According to r²SCAN, Cu<sub>2</sub>BaP<sub>2</sub> (#139) has a volume of 18.0 Å³ per atom.
At the r2SCAN+rVV10 level, strontium hydroxyfluoride (Sr(OH)F) (#62) shows a computed band gap of 6.27 eV.